Calculated properties

At the LDA (VWN) level, SiGe [P6_3/mmc, #194] (remark: doubtful: it includes the strain energy of another functional's geometry) shows a relative total energy (Imm2 phase taken as zero) of 273.3 meV/atom.